{"formula": "titanium orthosilicate", "sg": "Cmmm", "xc": "LDA", "volume [Å³/atom]": 9}